Calculations on a P-on-S substitution (2-fold site) in Au5BiS4 [P-1] (1 of 12 replaced) with r2SCAN+D3(BJ) yield a substitutional energy of 0.8 eV.
With r2SCAN+D3(BJ), we obtain for Sb6Se4S2Te3 [P-1] an atomic volume of 28 Å³/atom.
With DFT-PBEsol, we obtain for CaAu2Al [Pnma] a compression modulus of 81 GPa.
Calculations on a S-on-O substitution (site 3 of 3) in La3BiO3 [C2/m] (8.33% S substitution) with hybrid DFT (HSE06) yield a cell parameter a of 13.91 Å, a b of 4.181 Å, a unit-cell parameter c of 12.70 Å, a ⟨d_NN⟩ (dopant site, 4-fold coordination) of 2.826 Å and a per-atom volume change ΔV/V_0 of 3.046 %.
Calculations on a Rh-on-Pt substitution in TiPtSe3Te [P3m1] (1 of 4 replaced) with r2SCAN+D3(BJ) yield an electronic DOS in a window of about ±0.4 eV centered on the Fermi energy of 0.473 states/eV per atom.
Calculations on a Ga-on-Ir substitution in CaIrO3 [P6322] (1 of 6 replaced) with hybrid DFT (HSE06) yield an electronic DOS in a window of about ±0.4 eV centered on the Fermi energy of 0.263 states/eV per atom.
With DFT (r2SCAN), we obtain for a neutral O vacancy (site 4 of 8) in TiV3O8 [Pm] (24-atom cell, from the pure elements) an E_f of 4.5 eV.
With DFT-PBEsol, we obtain for Co substituting for Rh in V3RhAu [I4mm] (1 in 5) an electronic DOS in a window of about ±0.4 eV centered on the Fermi energy of 0.925 states/eV per atom.
With DFT (r2SCAN), we obtain for a Sr-on-Ba substitution in BaLaSi2 [P21/m] (1 of 8 replaced) an electronic DOS in a window of about ±0.4 eV centered on the Fermi energy of 0.643 states/eV per atom.
With PET-OMat-S (machine-learned potential), we obtain for Si substituting for P in Ba4Au2AsP [P2/m] (1 in 4) a substitutional energy of 2.6 eV.
With r2SCAN+rVV10, we obtain for Mo substituting for Ru in Ru2CoNi2Al5 [P4/mmm] (1 in 8) (remark: doubtful: it includes the strain energy of another functional's geometry) a substitutional energy of 1.9 eV.
With DFT (LDA), we obtain for Sb substituting for As in chalcopyrite CdGeAs2 [I-42d] (1 in 16) (remark: doubtful: it includes the strain energy of another functional's geometry) a substitutional energy of 0.4 eV.
With DFT (r2SCAN), we obtain for an In-on-Ga substitution (site 1 of 3) in Ga6AlP7 [I-4m2] (8.33% In substitution) a cell parameter a of 3.879 Å, a unit-cell parameter c of 38.38 Å, a ⟨d_NN⟩ (dopant site, 4-fold coordination) of 2.505 Å and a per-atom volume change ΔV/V_0 of 1.744 %.
With DFT (LDA), we obtain for a (100)-oriented surface of TiNb4 [C2/m] (film thickness 20.2 Å) (remark: doubtful: it includes the strain energy of another functional's geometry) a surface energy per unit area of 2.7 J/m2.
With mBEEF, we obtain for a (11-20)-oriented surface of ordered Mg0.5Zn0.5S [P3m1] (film thickness 5.8 Å) a CBM depth below vacuum of 3.0 eV.
Calculations on a (010)-oriented surface of ordered Si0.5Sn0.5 [Pnnm] (film thickness: 12.7 Å, termination: H) with mBEEF (remark: doubtful: it includes the strain energy of another functional's geometry) yield a γ (relative to bulk and molecular H2) of 0.229 J/m2.